First-principles data

Mg4SiGe (space group #123) / HSE (remark: doubtful: it includes the strain energy of another functional's geometry) / energy of mixing from Mg2Si and Mg2Ge in the Fm-3m structure: 0.061 meV/atom